Calculated properties

Calculations on a Zn atom (bonded to 4 O; 3.95 Å from the defect) at an O vacancy holding two H (charge 0; as two H on metals; the missing O was bonded to 1 In, 1 Ga and 1 Zn; nearest metals Ga at 1.9 Å, Zn at 2.3 Å, In at 2.5 Å, Ga at 2.8 Å and Ga at 3.1 Å) in amorphous form of InGaZnO4 with HSE06 on r²SCAN geometries (remark: such values missed their lab check; a learned potential made the glass; includes a lasting rearrangement of the glass) yield a C_Q(⁶⁷Zn) of 27.6 MHz.